Calculated properties

| Compound | Symmetry | System | Theory | Remark | Result | measured |
|---|---|---|---|---|---|---|
| orthorhombic PtTiSi | Pnma | (010)-oriented surface, 3.8 Å film | DFT (PBEsol) | - | work function 4.5 eV | - |
| L10 MnGa | P4/mmm | (110) surface, 7.7 Å film | PET-OMat-S (machine-learned potential) | - | surface energy per unit area 1.3 J/m2 | - |
| Ti2GaAs3 | P-6m2 | - | DFT (PBE) | - | density of states within about 0.2 eV of the Fermi energy 0.379 states/eV per atom; elastic constant C11 91.27 GPa; elastic constant C12 28.23 GPa; elastic constant C13 31.56 GPa; elastic constant C33 80.73 GPa; elastic constant C44 -6.75 GPa | - |
| epsilon-Ti2N | P42/mnm | (001) surface, 4.5 Å film | DFT (PBEsol) | - | average nearest-neighbor distance 1.955 Å; vertical distance between the film's topmost and bottommost nuclei 3.059 Å; separation of the closest pair of atoms 1.905 Å | - |
| orthorhombic SnNi3 | Pmmn | (100)-oriented surface, 8.6 Å film | DFT (PBE) | - | work function 4.7 eV | - |
| tetragonal ordered Hf0.75Ti0.25O2 | I-42m | neutral F in an interstitial position (F_i), 24-atom cell | PBE0 | - | calculated gap between the highest occupied and lowest unoccupied levels 3.746 eV; total spin magnetic moment of the cell 1 μ_B; max. atomic spin moment ms 0.474 μ_B | - |
| clausthalite (lead selenide) | - | (001)-oriented surface, 15.3 Å film | HSE06@PBE | - | electron affinity χ 3.7 eV | PbSe (Fm-3m): electron affinity 4.2 eV |
| ordered Sc0.25In0.5Al0.25N | - | (010) film, about 8 Å thick (on the ordered crystal's own axes), with Sb for the outermost N | HSEsol | - | VBM depth below vacuum 5.9 eV | - |
| Mg2SSe | R3m | (11-20) surface, 8.3 Å film | DFT (r2SCAN) | doubtful: it includes the strain energy of another functional's geometry | surface energy per unit area 0.6 J/m2 | - |
| MoCoSi | F-43m | (110) surface, 5.9 Å film | DFT (PBE) | - | average nearest-neighbor distance 2.328 Å; vertical distance between the film's topmost and bottommost nuclei 4.051 Å; separation of the closest pair of atoms 2.257 Å | - |
| monoclinic Ni2Fe3 | C2/m | (001)-oriented surface, 5.5 Å film | DFT (PBE) | - | total magnetic moment per atom 1.9 μ_B/atom | - |
| rock-salt LaS | Fm-3m | (001) surface, 8.7 Å film | DFT (PBEsol) | - | density of states within about 0.2 eV of the Fermi energy 0.418 states/eV per atom | - |
| orthorhombic hafnium silicate | Cmmm | (010)-oriented surface, 9.8 Å film | MACE-MPA-0 (machine-learned potential) | - | surface energy per unit area 1.3 J/m2 | - |
| HgZnS2 | P3m1 | (11-20) surface, 3.9 Å film | DFT (PBEsol) | - | average nearest-neighbor distance 2.296 Å; vertical distance between the film's topmost and bottommost nuclei 2.558 Å; separation of the closest pair of atoms 2.244 Å | - |
| monoclinic SnHfS4 | Pc | (010)-oriented surface, 18.9 Å film | DFT (PBEsol) | - | surface energy per unit area 0.5 J/m2 | - |
| orthorhombic In3PAsSb | Imm2 | (100)-oriented surface, 4.4 Å film | DFT (r2SCAN) | - | average nearest-neighbor distance 2.578 Å; vertical distance between the film's topmost and bottommost nuclei 4.315 Å; separation of the closest pair of atoms 2.481 Å | - |